First-principles data

compound, case, method, remark, log10 of the uptake rate on oxidised TiN over that on SiO2 (250 °C)
"TiN(111), with a full layer of O in the places of the next N, and H on one O in three versus amorphous SiO2 with 4.1 OH per nm²", "initial uptake of MoCl5 after the inhibitor (dimethylamino)trimethylsilane (100 Pa; a layer with a one-molecule gap in each cell wherever it stays), precursor at 10 Pa", transition-state theory on optB88-vdW//r²SCAN+rVV10 (no better than guessing on published processes), "r2SCAN+rVV10 missed its lab check on sticking probabilities; first steps on ideal surfaces, not a film's selectivity; one patch of a glass that a learned potential made; the slab has a lower form; this approach missed its lab check on selectivity; uptake on oxidised TiN is rough", 5.6